According to GGA-PBEsol, LaCu2Ga2 (space group P4/nmm) has a lowest zone-center optical phonon frequency (negative if imaginary) of 40.14 1/cm.

According to MACE-MPA-0 (machine-learned potential), WV4 (space group I4/m) has a lowest zone-center optical phonon frequency (negative if imaginary) of 155.1 1/cm.

At the HSE06 level, AgAuNiBi (space group P3m1) shows a lowest zone-center optical phonon frequency (negative if imaginary) of 32.10 1/cm.

At the PET-OMat-S (machine-learned potential) level, ordered Mg0.25Zn0.75S0.25Te0.75 (space group Amm2) shows a lowest zone-center optical phonon frequency (negative if imaginary) of 31.51 1/cm.

According to SOGGA, Li4MnVAs3O12 (space group P1) has a lowest zone-center optical phonon frequency (negative if imaginary) of 59.62 1/cm.

According to PET-OMat-S+D3(BJ) (machine-learned potential), Tl2GaAl2N5 (space group I-4m2) has a lowest zone-center optical phonon frequency (negative if imaginary) of 34.95 1/cm.

According to GGA-PBEsol, Hf8Ru3Pt (space group P4/mmm) has a lowest zone-center optical phonon frequency (negative if imaginary) of 35.22 1/cm.

According to PET-OMat-S (machine-learned potential), spinel Co3Se4 (space group Fd-3m) has a lowest zone-center optical phonon frequency (negative if imaginary) of 102.6 1/cm.

At the SG4 level, ScInS2 (space group P-3m1) shows a lowest zone-center optical phonon frequency (negative if imaginary) of 35.53 1/cm.

According to SevenNet-0 (machine-learned potential), AgSO3 (space group P21/m) (remark: doubtful: it relaxed to a cell whose proportions differ from the given one's by over 8%) has a lowest zone-center optical phonon frequency (negative if imaginary) of -470.7 1/cm.

At the MACE-MPA-0 (machine-learned potential) level, Ba2PdTe (space group R-3m) shows a lowest zone-center optical phonon frequency (negative if imaginary) of 62.35 1/cm.

According to r²SCAN, hcp Ni (biaxially strained by -1% in the (10-10) plane) has a lowest zone-center optical phonon frequency (negative if imaginary) of 109.3 1/cm.